DFT results

[DFT (r2SCAN)] NiAs-type BaO, -2% biaxial strain in the (10-10) plane: energy relative to the unstrained cell = 7.536 meV/atom, mean in-plane stress, positive in tension = -2.784 GPa
[vdW-DF] monoclinic FeV2TeS5 (Cm): density of states within about 0.2 eV of the Fermi level = 0.590 states/eV per atom, spin polarisation near the Fermi level = -65.12 %, largest spin moment on one atom = 2.377 μB
[HSE06+D3] monoclinic ScBr2I (C2/m), +1.2% biaxial strain in the (001) plane: volume = 35 Å³/atom
[SevenNet-l3i5 (machine-learned potential)] orthorhombic Au4Li3 (Immm): energy of formation = -0.5 eV/atom
[TM] tetragonal TaCo2Al5 (I4/mmm), at 6 GPa: volume = 13 Å³/atom
[PET-OMat-S (machine-learned potential)] rhombohedral ordered RbAu3Sn0.5Si0.5 (R3m): volume = 26 Å³/atom
[vdW-DF-cx] trigonal CsK2F3 (P-3m1): elastic constant C33 = 43.31 GPa, elastic constant C44 = 21.66 GPa, Poisson's ratio (Hill average) = 0.264, longitudinal speed of sound in a polycrystal = 3.814 km/s, transverse speed of sound in a polycrystal = 2.161 km/s, elastic Debye temperature = 257.2 K
[rev-vdW-DF2] NiPS3 (C2/m), +3% uniaxial strain along [100]: net moment = 0.0 μB/atom